When the reaction Ni(CH2CHCH2)(Cp)* → Ni(CH2CHCH2)* + (Cp)* on Ni/Si-terminated NiSi(010) (axes b < a < c) is calculated with harmonic transition-state theory on r2SCAN+rVV10//rev-vdW-DF2 (remark: the same calculation in rev-vdW-DF2 missed its lab check on barriers; the path may rise further; only an estimate, as no saddle converged), the log10 of the forward rate constant in s⁻¹ (200 °C) is 11.1, the log10 of the forward rate constant in s⁻¹ (300 °C) is 11.4, the log10 of the forward rate constant in s⁻¹ (400 °C) is 11.5, the log10 of the backward rate constant in s⁻¹ (300 °C, per site at unit coverages) is -9.4 and the log10 of the reaction probability per collision from the gas (300 °C) is 0.0.
When an isolated neutral Cs–Re atom pair (lowest potential curve found, separated-atom asymptote set to zero) is calculated with scalar-relativistic ωB97M-V (remark: not checked against measurements), the interaction energy (0.9 Å apart) is 512.1 eV, the interaction energy (1 Å apart) is 326.6 eV and the interaction energy (1.1 Å apart) is 211.6 eV.
We ran r2SCAN+rVV10 on a free-standing (001) film of 6 cation layers cut from monoclinic (P21/c) HfO2 (with 2 H2O taken up on each face per 26 Å² cell) (remark: not checked against measurements) and found that its spacing between cation layers 1 and 2 (counted from the surface, mean of both faces) is 2.615 Å, its spacing between cation layers 2 and 3 (counted from the surface, mean of both faces) is 2.591 Å and its spacing between cation layers 3 and 4 (counted from the surface, mean of both faces) is 2.594 Å.
When the reaction [C4H12NSi]* + Hf(NMe2)4 → NMe2* + [C4H12NSi]Hf(NMe2)3* (Hf(NMe2)4 = tetrakis(dimethylamido)hafnium) at a full inhibitor layer of bis(dimethylamino)dimethylsilane (bound by SiMe2(NMe2)2 → SiC4H12N* + C2H6N*; 1.3 per nm²) on bare W(110) (1.48 nm² cell) is calculated with r2SCAN+rVV10 (remark: not checked against measurements; from a constrained structure, not a true saddle), the transition-state energy (relative to the separated reactants) is 2.26 eV and the activation barrier (from the adsorbed state) is 3.03 eV.
When Sn on Ge's site in α-GeTe (R3m) (in the growth that favours it most, with chemical potentials relative to the elements of -0.55 eV for Sn and 0 eV for Ge) is calculated with r2SCAN+rVV10 with HSE06 band edges (remark: not checked against measurements), the formation energy with Fermi level at valence band top (charge 0) is 0.21 eV and the formation energy with Fermi level in mid gap is 0.21 eV.
When Al-terminated RuAl(100) with an adsorbed F atom is calculated with r2SCAN+rVV10//rev-vdW-DF2 (remark: the same calculation in rev-vdW-DF2 missed its lab check), the adsorption energy (negative if bound) is -5.72 eV and the formation energy (against HF(g) and H2(g)) is -2.05 eV.
We ran r2SCAN+rVV10 on polar o-Hf0.5Zr0.5O2 with 12.5% of the cations replaced by Gd and 3.12% of the O sites left vacant as compensation ((001) film, -2% epitaxial strain, one Hf14Zr14Gd4O62 SQS supercell) and found that its density is 8.357 g/cm³ and its effective polar phonon frequency is 301 cm-1.
We ran hybrid DFT (HSE06) on Ta at an interstitial site (Ta_i) in 4H-carborundum (4H polytype, charge 0, spin 1/2, about C3v symmetry, nucleus: Si with 4 C at 1.87 to 1.89 Å, 3.68 Å from the atom with the most spin, mean of 3 alike) (remark: the isotropic part lacks core polarization) and found that its principal ²⁹Si hyperfine value (smallest in size) is -7.77 MHz, its principal ²⁹Si hyperfine value (middle in size) is -8.04 MHz and its principal ²⁹Si hyperfine value (largest in size) is -10.6 MHz.
When a Si atom (in C2H6Si; bonded to 2 C, and to 3 Cu of the surface) of the adsorbed product of the step SiMe3* → SiMe2* + Me* (earlier: SiMe3(NMe2) dissociates at its bond to NMe2) on clean Cu(111) surface (θ = 1.14 nm⁻²) is calculated with PBEsol ΔSCF on r2SCAN+rVV10 geometries (remark: its lab check passed, but had no case like this; the product may have lower forms), the core-level Si 2p3/2 binding energy (from the Fermi level, calibrated to one measured line) is 99.36 eV.
We ran scalar-relativistic CCSD(T) on an isolated neutral Rb–Tl atom pair (lowest-lying state found, unrestricted orbitals) (remark: unlike r2SCAN's) and found that its net number of unpaired spins (0.6 Å apart) is 2.
When Hf2CuGe4 (#63) (geometry optimized at the r²SCAN level, axis convention c < a < b) is calculated with r2SCAN with spin–orbit coupling, the ballistic conductance per area (across the (001) plane) is 0.354 ×10¹⁵ S/m², the ballistic conductance per area (across the (100) plane) is 0.389 ×10¹⁵ S/m², the ballistic conductance per area (across the (010) plane) is 0.177 ×10¹⁵ S/m², the ballistic conductance per area (across the (110) plane) is 0.387 ×10¹⁵ S/m², the ballistic conductance per area (across the (101) plane) is 0.342 ×10¹⁵ S/m² and the ballistic conductance per area (across the (011) plane) is 0.354 ×10¹⁵ S/m².
When an extra Mo atom in amorphous MoN (relaxed from the largest voids, mean over sites) is calculated with DFT (r2SCAN) (remark: a learned potential made the glass), the Bader charge of Mo (at the easiest hop's saddle) is 1.32 e, the Bader volume of Mo (at the easiest hop's saddle) is 12.5 Å³, the magnetic moment of Mo (at the easiest hop's saddle) is 0.0 μB and the distance from Mo to its nearest atom (at the easiest hop's saddle) is 2.00 Å.
When an Al atom (bonded to 3 O at 1.79 to 1.88 Å and 1 Al at 2.60 Å; 1.5 Å from the defect's centre; 4.3 Å into the amorphous Al2O3 from the interface) at an O vacancy (charge -2; 4.4 Å into the amorphous Al2O3 from the interface) in a stack of amorphous Al2O3 on amorphous SiO2 is calculated with r2SCAN ΔSCF on HSE06 geometries (remark: atoms' shifts narrowly missed their lab check; one small model of the interface; includes a wider rearrangement of the stack; the frozen core made Al's shifts 12% off in test molecules), the core-level Al 2p binding-energy shift (relative to the same atom without the defect) is -1.42 eV.
When the aqueous conversion of [Cu(C4H4O6)(H2O)3] (octahedral, doublet, ligand bound by 1 alcohol OH and 2 carboxyl O, protonated at alcohol O and coordinated alcohol O) to [Cu(C4H4O6)(H2O)2] (square pyramidal, doublet, ligand bound by 1 alcohol OH and 2 carboxyl O, protonated at alcohol O and coordinated alcohol O) (balanced by liquid water; ligand, in any protonation state: L-tartrate) is calculated with r2SCAN-D4/SMD//B3LYP-D4 with no outer waters (remark: not checked against measurements), the standard Gibbs energy change at 25 °C is 2.8 kJ/mol.
We ran transition-state theory on optB88-vdW//r2SCAN+rVV10 on the reaction HfCl4 → HfCl3* + Cl* at a full inhibitor layer of ethanol (bound by EtOH → C2H5O* + ½ H2; 6.7 per nm²) on TiN(100) (clean surface) (1.78 nm² surface unit cell, gas-phase pressure of 10 Pa) (remark: not checked against measurements; from a constrained structure, not a true saddle; the top may be a constrained point on the way into the layer; with estimated vibrations) and found that its Arrhenius activation energy of the reaction from the adsorbed state (250 °C) is 1.42 eV, its log10 of the rate constant of the reaction from the adsorbed state in s⁻¹ (250 °C) is -1.0, its log10 of the reverse rate constant in s⁻¹ (250 °C) is -1.3 and its log10 of the reaction probability per collision (250 °C) is -14.0.
We ran ωB97M-V/SMD//B3LYP-D4 with no outer waters on the aqueous [Cu(OH)(H2O)5]²⁺ ion (six-coordinate octahedral, total spin 1) (remark: a ligand is largely a radical, so the oxidation state is only formal) and found that its lowest Wiberg bond order from Cu to water is 0.08, its highest Wiberg bond order from Cu to water is 0.18 and its Wiberg bond order from Cu to hydroxide is 0.07.
When a Zn atom (with a share of the trapped electrons; neighbours O at 1.96 and 2.01 Å; nearest metal Zn at 2.53 Å; 1.6 Å from the defect) at an O vacancy (charge 0; the missing O was bonded to 4 Zn; nearest metals Zn at 1.5 Å, Zn at 1.6 Å, Zn at 2.3 Å, Zn at 2.4 Å and Zn at 3.6 Å) in amorphous Ga-Zn oxide (Ga:Zn = 1:5) is calculated with HSE06 ΔSCF on r2SCAN geometries (remark: not checked against measurements; a learned potential made the glass), the core-level Zn 2p binding-energy shift (relative to its element's mean in the defect-free film) is 0.59 eV.
When Sb on In's site in ZnInGaO4 (R3m) (ordered model, charge +2, no free-carrier scattering, 1e20 defects/cm³, averaged over directions) is calculated with PBEsol (partly with r2SCAN force constants) + T-matrix and Boltzmann transport (remark: the same calculation in r2SCAN missed its lab check on dopants that give free carriers; the defect's scattering is probably a little low; the real, disordered material conducts heat much less well), the lattice thermal conductivity at 200 K is 35.3 W/(m K), the lattice thermal conductivity at 400 K is 15.1 W/(m K) and the lattice thermal conductivity at 600 K is 9.56 W/(m K).
We ran r2SCAN+rVV10 on HexSH adsorbed on bare Cu2O(111) (coverage 0.81 per nm², intact) and found that its net Bader charge on the adsorbate is 0.16 e and its vacuum level shift on adsorption is -1.08 eV.
We ran ωB97X-D3(BJ) on gaseous SiCl(OH)⁻ (doublet, anion of: chloro(hydroxo)silicon) and found that its harmonic wavenumber (mode 1 of 6 in ascending order) is 116 cm-1, its harmonic wavenumber (mode 2 of 6 in ascending order) is 246 cm-1, its harmonic wavenumber (mode 3 of 6 in ascending order) is 332 cm-1, its harmonic wavenumber (mode 4 of 6 in ascending order) is 718 cm-1, its harmonic wavenumber (mode 5 of 6 in ascending order) is 855 cm-1 and its harmonic wavenumber (mode 6 of 6 in ascending order) is 3886 cm-1.
When the reaction C6H15O3Si* + H2 → Si(nPr)(OMe)3 + H* at a full inhibitor layer of trimethoxy(propyl)silane (bound by Si(nPr)(OMe)3 → SiC6H15O3* + ½ H2; 1.9 per nm²) on clean Ru(0001) surface (lateral cell area: 1.57 nm²) is calculated with RPBE//r2SCAN+rVV10 (remark: r2SCAN+rVV10 missed its lab check on layers' densities and losses; a barrierless path may exist; a higher saddle may lie on the way; the reference surface relaxed to a lower form), the transition-state energy (relative to the separated reactants) is 0.02 eV and the largest barrier from a minimum on the path itself is 0.53 eV.
When a Xe atom (no bond to the surface) of reacted XeF2 (split into Xe (with no bond to the surface) and 2 × F (on Al)) on bare NiAl(110) (coverage 1.08 per nm²) is calculated with r2SCAN+rVV10 (remark: other products may be lower), the height above the adsorbate-free surface's top heavy atom is 3.8 Å.
When the reaction Ru(EtCp)2 → Ru(EtCp)* + EtCp* (Ru(EtCp)2 = bis(ethylcyclopentadienyl)ruthenium) at a full inhibitor layer of butanethiol (bound by BuSH → C4H9S* + ½ H2; 6.1 per nm²) on bare Co(0001) (1.47 nm² cell, gas at 10 Pa) is calculated with transition-state theory on rev-vdW-DF2//r2SCAN+rVV10 (remark: not checked against measurements; a surface atom is drawn up, over an unknown barrier; from a constrained structure, not a true saddle; the top may be a constrained point on the way into the layer; with estimated vibrations), the log10 of the rate constant of the reaction from the adsorbed state in s⁻¹ (250 °C) is -33.1.
When the vapor-phase conversion of Ga(C2H5)3 and AlCl3 into Ga(C2H5)2Cl and Al(C2H5)Cl2 by exchange of ligands is calculated with collision theory for hard spheres 5 Å across (remark: not checked against measurements; no saddle was found, and the real rate may be far lower; the pair may be trapped as a complex), the log10 of an upper bound on the rate constant in cm³ molecule⁻¹ s⁻¹ (100 °C, high-pressure limit) is -9.6, the log10 of an upper bound on the rate constant in cm³ molecule⁻¹ s⁻¹ (200 °C, high-pressure limit) is -9.5, the log10 of an upper bound on the rate constant in cm³ molecule⁻¹ s⁻¹ (300 °C, high-pressure limit) is -9.5 and the log10 of an upper bound on the rate constant in cm³ molecule⁻¹ s⁻¹ (400 °C, high-pressure limit) is -9.5.